First-principles data

## CaBe2P2 in P-3m1
PET-OMAD-S (machine-learned potential) results
elastic constant C44: 52.94 GPa
Poisson's ratio (Hill average): 0.207
longitudinal speed of sound in a polycrystal: 8.084 km/s
transverse speed of sound in a polycrystal: 4.911 km/s
elastic Debye temperature: 646.4 K

## TiMo3S6Te2 in P3m1
rVV10 results
density of states within about 0.4 eV of the Fermi level: 0.213 states/eV per atom

## molybdenum monophosphide (MoP) in P-6m2, +1.2% shear strain between [11-20] and [0001]
PBEsol results
lowest optical phonon at the zone centre (negative if imaginary): 400.6 cm⁻¹

## Be4CdSSe4 in Imm2
HSE06 results
calculated band gap: 3.61 eV

## Ni-Pt-Al compound Ni3PtAl8 in Pm-3m
r²SCAN results
density: 5.239 g/cm³
mean distance to the nearest neighbour: 2.456 Å
lattice constant a: 5.709 Å
mean distance from Pt to its 8 nearest neighbours: 2.547 Å
mean distance from Ni to its 8 nearest neighbours: 2.448 Å

## Ba2Sb2Se5 in P21/c
r²SCAN results
mean electron effective mass: 0.51 m_e

## Sr6S5Se in C2/m, +2.25% biaxial strain in the (001) plane, other dimensions held
HSE06 results
mean distance to the nearest neighbour: 3.051 Å
shortest distance from Se to its first shell of neighbours: 3.128 Å
longest distance from Se to its first shell of neighbours: 3.135 Å

## Al3AsSb2 in Pmm2
PBEsol results
volume: 26.9 Å³/atom

## Ca3NbVO8 (calcium niobium vanadium oxide) in Cm
PBEsol results
hole mass (harmonic mean over directions): 2.425 m_e
highest zone-centre vibration of the computed cell: 900.9 cm⁻¹

## CsRbInBr5 (cesium rubidium indium bromide) in Pmmm
HSE06 results
formation energy: -1.52 eV/atom

## Fe-Pd-Cu compound FePdCu2 in P4mm, -2% uniaxial strain along [100]
MACE-MPA-0 (machine-learned potential) results
energy relative to the unstrained cell: 2.658 meV/atom
uniaxial stress, positive in tension: -3.386 GPa

## Li2TeBr4I2 in I4/m
PBEsol results
hole mass (harmonic mean over directions): 0.090 m_e